Calculated properties

Within r2SCAN, the (001) face of MgHf2O5 (Cmcm) (10.4-Å-thick slab) is found to have an ionization potential (IP) of 5.63 eV. Within r2SCAN, the (11-20) face of WTiSiC3 (P3m1) (4.7-Å-thick slab) is found to have an ionization potential (IP) of 4.46 eV. The (010) face of MgCdZnTe3 (Imm2) (8.9-Å-thick slab) was studied in PBEsol, where its ionization potential (IP) equals 5.44 eV. An isolated sheet of As2O3 was studied in HSE06, where its ionization potential (IP) equals 6.80 eV. Within HSE06+D3, an isolated sheet of ZrP2O6F2 (P-3m1) (thickness of 2 layers) is found to have an ionization potential (IP) of 9.24 eV. Within MS0, an isolated sheet of Li2SeI6 (R-3) (thickness of 3 layers) is found to have an ionization potential (IP) of 6.58 eV. The (11-20) face of Cs2LiIrBr6 (P-3m1) (11.2-Å-thick slab) was studied in TASK, where its ionization potential (IP) equals 5.35 eV. The (010) face of BaZnO2 (Pna21) (11.0-Å-thick slab) was studied in r2SCAN, where its ionization potential (IP) equals 3.80 eV. The (11-20) face of MgY2CoO6 (R-3) (10.8-Å-thick slab) was studied in r2SCAN, where its ionization potential (IP) equals 6.01 eV. Within r2SCAN, a (110) slab of RaTe (approx. thickness 13 Å, Sr instead of the outermost Ra) is found to have an ionization potential (IP) of 4.36 eV. The (11-20) face of LaPbSbO6 (P312) (5.5-Å-thick slab) was studied in HSE06, where its ionization potential (IP) equals 7.77 eV. Within AM05, the (11-20) surface of ScInS2 (P63/mmc) (5.5 Å film) is found to have an ionization potential (IP) of 4.14 eV.